| Compound | Space group | System | Method | Remark | Loss of lattice thermal conductivity (LTC) at 300 K [%] | Additional thermal resistivity at 300 K [m K/kW] |
|---|---|---|---|---|---|---|
| 4H-SiC | P63mc | Ge on C's site, 4H polytype, hexagonal (h) C site, charge +1, 1 unpaired electron, no free-carrier scattering, 1e20 defects/cm³, averaged over directions | PBEsol (partly with r2SCAN force constants) + T-matrix and Boltzmann transport | the same calculation in r2SCAN missed its lab check on dopants that give free carriers; the defect's scattering is probably a little low; leaves out scattering by the defect's spin or reorientation; rough, as its electronic state depends on the k-points; sensitive to a small gap between the defect's levels | 67 | 4.7 |